First-principles data

With scalar-relativistic LDA, we obtain for a free pair of neutral chlorine and molybdenum atoms (lowest-lying state found, central collision (b = 0), energy in the centre-of-mass frame) (remark: not checked against measurements) an internuclear separation at closest approach for E = 1 eV of 1.682 angstrom, an internuclear separation at closest approach for E = 3 eV of 1.624 angstrom, an internuclear separation at closest approach for E = 10 eV of 1.482 angstrom, an internuclear separation at closest approach for E = 30 eV of 1.282 angstrom, an internuclear separation at closest approach for E = 100 eV of 1.023 angstrom and an internuclear separation at closest approach for E = 300 eV of 0.792 angstrom.

Calculations on a free pair of neutral argon and rhodium atoms (lowest-lying state found, central collision (b = 0), energy in the centre-of-mass frame) with scalar-relativistic Hartree-Fock (remark: not checked against measurements) yield an internuclear separation at closest approach for E = 1 eV of 2.340 angstrom, an internuclear separation at closest approach for E = 3 eV of 2.003 angstrom, an internuclear separation at closest approach for E = 10 eV of 1.642 angstrom, an internuclear separation at closest approach for E = 30 eV of 1.342 angstrom, an internuclear separation at closest approach for E = 100 eV of 1.035 angstrom and an internuclear separation at closest approach for E = 300 eV of 0.804 angstrom.

Calculations on a free pair of neutral carbon and rhenium atoms (lowest-lying state found, central collision (b = 0), energy in the centre-of-mass frame) with scalar-relativistic MP2 (remark: not checked against measurements) yield an internuclear separation at closest approach for E = 300 eV of 0.640 angstrom, an internuclear separation at closest approach for E = 1000 eV of 0.4403 angstrom and an internuclear separation at closest approach for E = 3000 eV of 0.2932 angstrom.

Calculations on an isolated pair of neutral H and N atoms (lowest electronic state found, head-on collision, by centre-of-mass energy) with scalar-relativistic CCSD(T) (remark: not checked against measurements) yield an internuclear separation at closest approach for E = 1000 eV of 0.0700 angstrom.

Calculations on a free pair of neutral copper and selenium atoms (lowest-lying state found, central collision (b = 0), energy in the centre-of-mass frame) with scalar-relativistic LDA (remark: not checked against measurements) yield an internuclear separation at closest approach for E = 1 eV of 1.608 angstrom, an internuclear separation at closest approach for E = 3 eV of 1.545 angstrom, an internuclear separation at closest approach for E = 10 eV of 1.410 angstrom, an internuclear separation at closest approach for E = 30 eV of 1.225 angstrom, an internuclear separation at closest approach for E = 100 eV of 0.992 angstrom and an internuclear separation at closest approach for E = 300 eV of 0.792 angstrom.

Calculations on a free pair of neutral rhenium and bismuth atoms (lowest-lying state found, central collision (b = 0), energy in the centre-of-mass frame) with scalar-relativistic Hartree-Fock (remark: not checked against measurements) yield an internuclear separation at closest approach for E = 300 eV of 1.051 angstrom, an internuclear separation at closest approach for E = 1000 eV of 0.794 angstrom and an internuclear separation at closest approach for E = 3000 eV of 0.597 angstrom.

With scalar-relativistic r2SCAN, we obtain for a free pair of neutral fluorine and rhenium atoms (lowest-lying state found, central collision (b = 0), energy in the centre-of-mass frame) (remark: not checked against measurements; lacks spin-orbit coupling, which matters here) an internuclear separation at closest approach for E = 1 eV of 1.440 angstrom, an internuclear separation at closest approach for E = 3 eV of 1.394 angstrom, an internuclear separation at closest approach for E = 10 eV of 1.274 angstrom, an internuclear separation at closest approach for E = 30 eV of 1.108 angstrom and an internuclear separation at closest approach for E = 100 eV of 0.892 angstrom.

Calculations on a free pair of neutral fluorine and nickel atoms (lowest-lying state found, central collision (b = 0), energy in the centre-of-mass frame) with scalar-relativistic Hartree-Fock (remark: not checked against measurements) yield an internuclear separation at closest approach for E = 1000 eV of 0.3957 angstrom and an internuclear separation at closest approach for E = 3000 eV of 0.2521 angstrom.

With scalar-relativistic Hartree-Fock, we obtain for a free pair of neutral nickel and gallium atoms (lowest-lying state found, central collision (b = 0), energy in the centre-of-mass frame) (remark: not checked against measurements) an internuclear separation at closest approach for E = 3000 eV of 0.3862 angstrom.

With scalar-relativistic CCSD(T), we obtain for a free pair of neutral boron and nitrogen atoms (lowest-lying state found, central collision (b = 0), energy in the centre-of-mass frame) (remark: not checked against measurements) an internuclear separation at closest approach for E = 3000 eV of 0.0970 angstrom.

Calculations on an isolated pair of neutral Sc and Cr atoms (lowest electronic state found, head-on collision, by centre-of-mass energy) with scalar-relativistic Hartree-Fock (remark: not checked against measurements) yield an internuclear separation at closest approach for E = 10 eV of 1.529 angstrom, an internuclear separation at closest approach for E = 30 eV of 1.209 angstrom, an internuclear separation at closest approach for E = 100 eV of 0.919 angstrom, an internuclear separation at closest approach for E = 300 eV of 0.697 angstrom, an internuclear separation at closest approach for E = 1000 eV of 0.4953 angstrom and an internuclear separation at closest approach for E = 3000 eV of 0.3312 angstrom.

With scalar-relativistic LDA, we obtain for an isolated pair of neutral V and Hg atoms (lowest electronic state found, head-on collision, by centre-of-mass energy) (remark: not checked against measurements) an internuclear separation at closest approach for E = 1000 eV of 0.647 angstrom and an internuclear separation at closest approach for E = 3000 eV of 0.4632 angstrom.

Calculations on an isolated pair of neutral Sr and Hg atoms (lowest electronic state found, head-on collision, by centre-of-mass energy) with scalar-relativistic r2SCAN (remark: not checked against measurements) yield an internuclear separation at closest approach for E = 1000 eV of 0.724 angstrom and an internuclear separation at closest approach for E = 3000 eV of 0.526 angstrom.

Calculations on a free pair of neutral fluorine and aluminum atoms (lowest-lying state found, central collision (b = 0), energy in the centre-of-mass frame) with scalar-relativistic r2SCAN (remark: not checked against measurements) yield an internuclear separation at closest approach for E = 1000 eV of 0.3226 angstrom and an internuclear separation at closest approach for E = 3000 eV of 0.1917 angstrom.

Calculations on a free pair of neutral carbon and tin atoms (lowest-lying state found, central collision (b = 0), energy in the centre-of-mass frame) with scalar-relativistic MP2 (remark: not checked against measurements) yield an internuclear separation at closest approach for E = 1000 eV of 0.4253 angstrom and an internuclear separation at closest approach for E = 3000 eV of 0.2712 angstrom.

With scalar-relativistic MP2, we obtain for a free pair of neutral sulfur and titanium atoms (lowest-lying state found, central collision (b = 0), energy in the centre-of-mass frame) (remark: not checked against measurements) an internuclear separation at closest approach for E = 1 eV of 1.561 angstrom, an internuclear separation at closest approach for E = 3 eV of 1.508 angstrom, an internuclear separation at closest approach for E = 10 eV of 1.380 angstrom, an internuclear separation at closest approach for E = 30 eV of 1.182 angstrom, an internuclear separation at closest approach for E = 100 eV of 0.925 angstrom and an internuclear separation at closest approach for E = 300 eV of 0.699 angstrom.

With scalar-relativistic ωB97M-V, we obtain for a free pair of neutral fluorine and cobalt atoms (lowest-lying state found, central collision (b = 0), energy in the centre-of-mass frame) (remark: not checked against measurements) an internuclear separation at closest approach for E = 1000 eV of 0.3935 angstrom and an internuclear separation at closest approach for E = 3000 eV of 0.2487 angstrom.

Calculations on an isolated pair of neutral Co and Rb atoms (lowest electronic state found, head-on collision, by centre-of-mass energy) with scalar-relativistic ωB97M-V (remark: not checked against measurements) yield an internuclear separation at closest approach for E = 1000 eV of 0.582 angstrom and an internuclear separation at closest approach for E = 3000 eV of 0.4038 angstrom.

Calculations on a free pair of neutral cadmium and bismuth atoms (lowest-lying state found, central collision (b = 0), energy in the centre-of-mass frame) with scalar-relativistic MP2 (remark: not checked against measurements; lacks spin-orbit coupling, which matters here) yield an internuclear separation at closest approach for E = 1 eV of 2.413 angstrom, an internuclear separation at closest approach for E = 3 eV of 2.113 angstrom, an internuclear separation at closest approach for E = 10 eV of 1.830 angstrom, an internuclear separation at closest approach for E = 30 eV of 1.570 angstrom and an internuclear separation at closest approach for E = 100 eV of 1.288 angstrom.

Calculations on an isolated pair of neutral Kr and Te atoms (lowest electronic state found, head-on collision, by centre-of-mass energy) with scalar-relativistic r2SCAN (remark: not checked against measurements) yield an internuclear separation at closest approach for E = 1 eV of 2.670 angstrom, an internuclear separation at closest approach for E = 3 eV of 2.171 angstrom, an internuclear separation at closest approach for E = 10 eV of 1.838 angstrom, an internuclear separation at closest approach for E = 30 eV of 1.548 angstrom, an internuclear separation at closest approach for E = 100 eV of 1.223 angstrom and an internuclear separation at closest approach for E = 300 eV of 0.942 angstrom.

With scalar-relativistic r2SCAN, we obtain for an isolated pair of neutral Ne and Cl atoms (lowest electronic state found, head-on collision, by centre-of-mass energy) (remark: not checked against measurements) an internuclear separation at closest approach for E = 1000 eV of 0.367 angstrom and an internuclear separation at closest approach for E = 3000 eV of 0.2251 angstrom.

Calculations on a free pair of neutral molybdenum and osmium atoms (lowest-lying state found, central collision (b = 0), energy in the centre-of-mass frame) with scalar-relativistic r2SCAN (remark: not checked against measurements) yield an internuclear separation at closest approach for E = 300 eV of 0.945 angstrom, an internuclear separation at closest approach for E = 1000 eV of 0.718 angstrom and an internuclear separation at closest approach for E = 3000 eV of 0.528 angstrom.

With scalar-relativistic MP2, we obtain for an isolated pair of neutral Mo and Ru atoms (lowest electronic state found, head-on collision, by centre-of-mass energy) (remark: not checked against measurements) an internuclear separation at closest approach for E = 300 eV of 0.903 angstrom, an internuclear separation at closest approach for E = 1000 eV of 0.679 angstrom and an internuclear separation at closest approach for E = 3000 eV of 0.4813 angstrom.

Calculations on an isolated pair of neutral Rb and Re atoms (lowest electronic state found, head-on collision, by centre-of-mass energy) with scalar-relativistic LDA (remark: not checked against measurements; lacks spin-orbit coupling, which matters here) yield an internuclear separation at closest approach for E = 1 eV of 2.174 angstrom, an internuclear separation at closest approach for E = 3 eV of 1.945 angstrom, an internuclear separation at closest approach for E = 10 eV of 1.697 angstrom, an internuclear separation at closest approach for E = 30 eV of 1.458 angstrom and an internuclear separation at closest approach for E = 100 eV of 1.178 angstrom.

Calculations on an isolated pair of neutral In and Xe atoms (lowest electronic state found, head-on collision, by centre-of-mass energy) with scalar-relativistic LDA (remark: not checked against measurements) yield an internuclear separation at closest approach for E = 1 eV of 2.516 angstrom, an internuclear separation at closest approach for E = 3 eV of 2.248 angstrom, an internuclear separation at closest approach for E = 10 eV of 1.913 angstrom, an internuclear separation at closest approach for E = 30 eV of 1.597 angstrom, an internuclear separation at closest approach for E = 100 eV of 1.266 angstrom and an internuclear separation at closest approach for E = 300 eV of 1.003 angstrom.

With scalar-relativistic PBE0, we obtain for a free pair of neutral beryllium and rubidium atoms (lowest-lying state found, central collision (b = 0), energy in the centre-of-mass frame) (remark: not checked against measurements) an internuclear separation at closest approach for E = 1 eV of 2.348 angstrom, an internuclear separation at closest approach for E = 3 eV of 1.919 angstrom, an internuclear separation at closest approach for E = 10 eV of 1.420 angstrom, an internuclear separation at closest approach for E = 30 eV of 1.101 angstrom, an internuclear separation at closest approach for E = 100 eV of 0.786 angstrom and an internuclear separation at closest approach for E = 300 eV of 0.538 angstrom.

Calculations on a free pair of neutral technetium and platinum atoms (lowest-lying state found, central collision (b = 0), energy in the centre-of-mass frame) with scalar-relativistic ωB97M-V (remark: not checked against measurements; lacks spin-orbit coupling, which matters here) yield an internuclear separation at closest approach for E = 1 eV of 1.846 angstrom, an internuclear separation at closest approach for E = 3 eV of 1.773 angstrom, an internuclear separation at closest approach for E = 10 eV of 1.611 angstrom, an internuclear separation at closest approach for E = 30 eV of 1.416 angstrom and an internuclear separation at closest approach for E = 100 eV of 1.182 angstrom.

With scalar-relativistic Hartree-Fock, we obtain for a free pair of neutral neon and iodine atoms (lowest-lying state found, central collision (b = 0), energy in the centre-of-mass frame) (remark: not checked against measurements) an internuclear separation at closest approach for E = 1 eV of 2.299 angstrom, an internuclear separation at closest approach for E = 3 eV of 1.954 angstrom, an internuclear separation at closest approach for E = 10 eV of 1.572 angstrom, an internuclear separation at closest approach for E = 30 eV of 1.261 angstrom, an internuclear separation at closest approach for E = 100 eV of 0.984 angstrom and an internuclear separation at closest approach for E = 300 eV of 0.748 angstrom.

With scalar-relativistic LDA, we obtain for an isolated pair of neutral H and Te atoms (lowest electronic state found, head-on collision, by centre-of-mass energy) (remark: not checked against measurements) an internuclear separation at closest approach for E = 1 eV of 1.171 angstrom, an internuclear separation at closest approach for E = 3 eV of 1.107 angstrom, an internuclear separation at closest approach for E = 10 eV of 0.967 angstrom, an internuclear separation at closest approach for E = 30 eV of 0.776 angstrom, an internuclear separation at closest approach for E = 100 eV of 0.538 angstrom and an internuclear separation at closest approach for E = 300 eV of 0.3591 angstrom.

Calculations on a free pair of neutral beryllium and potassium atoms (lowest-lying state found, central collision (b = 0), energy in the centre-of-mass frame) with scalar-relativistic CCSD(T) (remark: not checked against measurements) yield an internuclear separation at closest approach for E = 1000 eV of 0.2764 angstrom and an internuclear separation at closest approach for E = 3000 eV of 0.1518 angstrom.

Calculations on an isolated pair of neutral Ca and Tl atoms (lowest electronic state found, head-on collision, by centre-of-mass energy) with scalar-relativistic CCSD(T) (remark: not checked against measurements) yield an internuclear separation at closest approach for E = 300 eV of 0.886 angstrom, an internuclear separation at closest approach for E = 1000 eV of 0.643 angstrom and an internuclear separation at closest approach for E = 3000 eV of 0.4523 angstrom.

Calculations on a free pair of neutral vanadium and cesium atoms (lowest-lying state found, central collision (b = 0), energy in the centre-of-mass frame) with scalar-relativistic ωB97M-V (remark: not checked against measurements) yield an internuclear separation at closest approach for E = 1000 eV of 0.617 angstrom and an internuclear separation at closest approach for E = 3000 eV of 0.437 angstrom.